DFT results

formula & symmetry & case & functional & remark & result \\
\hline
rhombohedral Hg3BeSTe3 & R3m, rhombohedral & - & MACE-MPA-0 (machine-learned potential) & - & K0 40 GPa \\
sudovikovite (PtSe2) & - & +1% strain along the [11-20] axis, no transverse cell relaxation & r2SCAN+D3(BJ) & - & average nearest-neighbor distance 2.514 Å; shortest center-to-vertex distance in the Se coordination polyhedron 2.514 Å; longest Se bond length in the first coordination shell 2.521 Å \\
monoclinic NbWMoSe6 & Cm, monoclinic & - & rev-vdW-DF2 & - & DOS near EF (about ±0.2 eV) 0.420 states/eV per atom \\
TiNb4C4 & I4/m & +1% uniaxial strain along [110] & PET-MAD-S 1.6 (machine-learned potential) & - & volume per atom 12.3 A^3/atom \\
trigonal Nb2C & P-3m1, trigonal & shear strain of +3.6% between the [1-100] and [11-20] directions & r2SCAN meta-GGA & - & DOS near EF (about ±0.2 eV) 0.328 states/eV per atom; mean magnitude of the group velocity on the Fermi surface 3.323 10⁵ m/s; elastic strain energy 7.943 meV atom⁻¹; shear component of the stress tensor 4.982 GPa \\
α-Li3N & - & - & r2SCAN meta-GGA & doubtful: two programs disagree under PBEsol & minimum optical phonon frequency ω_min at the Γ point (imaginary modes negative) -32.56 cm-1 \\
Sr5BiPO2 & Cm & - & HSE06 hybrid DFT & - & optical absorption threshold at 10 per micron 2.371 eV; optical reflectance for 589 nm light 27.38 %; real part of the complex refractive index at 589 nm 3.179; optical constant k at λ = 589 nm 0.216; real part of the complex refractive index at 193 nm 1.406; optical constant k at λ = 193 nm 1.417 \\
trigonal NiAgPd2Sn2 & P3m1, trigonal & - & r2SCAN meta-GGA & - & enthalpy of formation -0.27 eV atom⁻¹ \\
rhombohedral HfAl3C3Si & R3m, rhombohedral & - & mBEEF & - & DOS near EF (about ±0.2 eV) 0.435 states/eV per atom \\
SrPtO3 & P63/mmc & - & r2SCAN meta-GGA & - & harmonic average of the effective mass of holes over crystal directions 1.770 m₀ \\
cubic Nb2AlMo & Fm-3m, cubic & - & SevenNet-l3i5 (machine-learned potential) & - & polycrystalline shear modulus in the Voigt-Reuss-Hill approximation 12.55 GPa; VRH-averaged elastic modulus E 36.83 GPa; stiffness matrix element C11 204.5 GPa; stiffness matrix element C12 182.9 GPa; stiffness matrix element C44 13.83 GPa; Poisson's ratio νH in the Hill approximation 0.468 \\
monoclinic Ag4Bi & C2/m, monoclinic & - & MS-PBEl & - & volume per atom 19.6 A^3/atom \\
WGaP & C2 & +1.5% biaxial strain in the (001) plane & DFT (PBEsol) & doubtful: it relaxed to a cell whose proportions differ from the given one's by over 8% & DOS near EF (about ±0.2 eV) 0.281 states/eV per atom; elastic strain energy 4.944 meV atom⁻¹; average in-plane stress (tensile positive) 3.847 GPa \\
Y2IrNi3 & R-3m & - & DFT (PBEsol) & - & enthalpy of formation -0.56 eV atom⁻¹ \\
tetragonal VAg5Zn4 & P4/mmm, tetragonal & - & r2SCAN+rVV10 & - & DOS near EF (about ±0.2 eV) 0.349 states/eV per atom; spin polarisation near the Fermi level 8.56 %; highest spin moment of any atom 2.029 μB \\
trigonal ordered Cd0.75Zn0.25Se0.25Te0.75 & P3m1, trigonal & - & DFT (PBEsol) & - & K0 45 GPa \\